crystal, system, method, remark, result
an adlayer of NO on Si-terminated NiSi2(111), 1.15 nm² cell, r²SCAN+rVV10//rev-vdW-DF2, not checked against measurements; the surface itself rearranges; at best metastable in rev-vdW-DF2; lies above a mixture of thinner and denser layers in rev-vdW-DF2, "E_ads per adsorbate at 11.3 nm⁻² (average, negative = bound) -1.83 eV; E_ads per adsorbate at 12.2 nm⁻² (average, negative = bound) -1.64 eV"
surface-bound NH3 on the (211) facet of rhodium, 1.07 nm² surface supercell, optB88-vdW//rev-vdW-DF2, at best metastable in rev-vdW-DF2, "E_ads per adsorbate at 8.4 nm⁻² (average, negative = bound) -0.64 eV; E_ads per adsorbate at 9.4 nm⁻² (average, negative = bound) -0.54 eV"
surface-bound NH3 on the mixed Al/Co-terminated (110) plane of CoAl, 0.91 nm² surface supercell, rev-vdW-DF2, "not checked against measurements; a forced packing, past saturation", "E_ads per adsorbate at 7.7 nm⁻² (average, negative = bound) -0.41 eV; E_ads per adsorbate at 8.8 nm⁻² (average, negative = bound) -0.30 eV"
surface-bound NO on the mixed Co/Si-terminated (100) plane of CoSi, 1.17 nm² surface supercell, r²SCAN+rVV10//rev-vdW-DF2, "not checked against measurements; a forced packing, past saturation; the slab's lower magnetic state isn't used", "E_ads per adsorbate at 15.4 nm⁻² (average, negative = bound) -1.16 eV"
surface-bound NH3 on the (111) facet of molybdenum, 1.2 nm² surface supercell, RPBE//rev-vdW-DF2, at best metastable in rev-vdW-DF2, "E_ads per adsorbate at 10.0 nm⁻² (average, negative = bound) 0.00 eV"
an adlayer of dmbd on Ru(0001), "1.59 nm² cell, dmbd: 2,3-dimethylbutadiene", r²SCAN+rVV10//rev-vdW-DF2, "not checked against measurements; a forced packing, past saturation", "E_ads per adsorbate at 3.8 nm⁻² (average, negative = bound) -1.44 eV; E_ads per adsorbate at 4.4 nm⁻² (average, negative = bound) -0.76 eV"
"NO/δ-Ni2Si(100), Ni-terminated surface (lattice constants c > a > b)", 1.05 nm² surface supercell, r²SCAN+rVV10//rev-vdW-DF2, not checked against measurements; the surface itself rearranges; at best metastable in rev-vdW-DF2, "E_ads per adsorbate at 15.3 nm⁻² (average, negative = bound) -1.25 eV"
an adlayer of C6H6 on Si-terminated C54-TiSi2(111), 1.36 nm² cell, RPBE//rev-vdW-DF2, "not checked against measurements; the surface itself rearranges; a forced packing, past saturation", "E_ads per adsorbate at 4.4 nm⁻² (average, negative = bound) 2.50 eV"
adsorbed CO on the Al-terminated (001) surface of θ-CuAl2, 1.46 nm² surface supercell, r²SCAN+rVV10//rev-vdW-DF2, not checked against measurements; the surface itself rearranges, "E_ads per adsorbate at 5.5 nm⁻² (average, negative = bound) -1.14 eV"
NO adlayer on the Al-terminated Al3Ta(110) surface, 1.4 nm² surface supercell, RPBE//rev-vdW-DF2, not checked against measurements; at best metastable in rev-vdW-DF2, "E_ads per adsorbate at 2.9 nm⁻² (average, negative = bound) -1.75 eV"
an adlayer of C6H6 on Si-terminated Mo3Si(110), 2.03 nm² cell, RPBE//rev-vdW-DF2, not checked against measurements, "E_ads per adsorbate at 0.5 nm⁻² (average, negative = bound) 0.25 eV; E_ads per adsorbate at 1.0 nm⁻² (average, negative = bound) 0.25 eV; E_ads per adsorbate at 1.5 nm⁻² (average, negative = bound) 0.26 eV; E_ads per adsorbate at 2.0 nm⁻² (average, negative = bound) 0.27 eV; E_ads per adsorbate at 2.5 nm⁻² (average, negative = bound) 0.24 eV; E_ads per adsorbate at 3.0 nm⁻² (average, negative = bound) 0.27 eV"
CH3 adlayer on the Al-terminated Al3Ti(110) surface, 1.4 nm² surface supercell, rev-vdW-DF2, "not checked against measurements; the surface itself rearranges; at best metastable in rev-vdW-DF2; may be far too high, as forms that rebuild the surface were set aside", "E_ads per adsorbate at 11.4 nm⁻² (average, negative = bound) -1.61 eV; E_ads per adsorbate at 12.9 nm⁻² (average, negative = bound) -1.46 eV; E_ads per adsorbate at 13.6 nm⁻² (average, negative = bound) -1.41 eV"
an adlayer of NH3 on Co(0001), 0.85 nm² cell, rev-vdW-DF2, not checked against measurements; at best metastable in rev-vdW-DF2, "E_ads per adsorbate at 7.1 nm⁻² (average, negative = bound) -0.42 eV"
surface-bound AlF on the mixed Al/Ni-terminated (110) plane of NiAl, 0.94 nm² surface supercell, optB88-vdW//rev-vdW-DF2, not checked against measurements, "E_ads per adsorbate at 1.1 nm⁻² (average, negative = bound) -2.09 eV; E_ads per adsorbate at 8.5 nm⁻² (average, negative = bound) -2.37 eV; E_ads per adsorbate at 9.6 nm⁻² (average, negative = bound) -2.33 eV; E_ads per adsorbate at 10.7 nm⁻² (average, negative = bound) -2.28 eV"
"CH3(ads) on tetragonal MoSi2(112), Si termination", 1.24 nm² surface supercell, RPBE//rev-vdW-DF2, not checked against measurements; the surface itself rearranges, "E_ads per adsorbate at 6.5 nm⁻² (average, negative = bound) -1.95 eV; E_ads per adsorbate at 8.1 nm⁻² (average, negative = bound) -1.70 eV; E_ads per adsorbate at 9.7 nm⁻² (average, negative = bound) -1.46 eV; E_ads per adsorbate at 10.5 nm⁻² (average, negative = bound) -1.33 eV; E_ads per adsorbate at 12.9 nm⁻² (average, negative = bound) -0.76 eV"
surface-bound NH3 on the mixed Al/Ir-terminated (110) plane of IrAl, 1.02 nm² surface supercell, rev-vdW-DF2, not checked against measurements, "E_ads per adsorbate at 1.0 nm⁻² (average, negative = bound) -0.93 eV; E_ads per adsorbate at 2.0 nm⁻² (average, negative = bound) -0.86 eV; E_ads per adsorbate at 2.9 nm⁻² (average, negative = bound) -0.78 eV; E_ads per adsorbate at 3.9 nm⁻² (average, negative = bound) -0.73 eV; E_ads per adsorbate at 4.9 nm⁻² (average, negative = bound) -0.64 eV; E_ads per adsorbate at 5.9 nm⁻² (average, negative = bound) -0.55 eV"